First-principles data

Task: estimate the DFT-PBEsol result for the band of the bend of CH bonded to two C and Hf (mixed with the C-C stretch of CH bonded to two C and Hf; the highest in wavenumber of 6 such; 2 modes per cell) at the reacting site after the step Si-H* + HfCp(NMe2)3 → Si-Hf(C5H5)(NMe2)2* + HNMe2 on Si(100)-(2×1)-H phase with all dimers doubly occupied as H–Si–Si–H (in-plane cell area of 1.2 nm²) (remark: not checked against measurements; the product may have lower forms; rough, from few k-points).
Answer: sum of the two in-plane components of the infrared intensity per cell 10 km/mol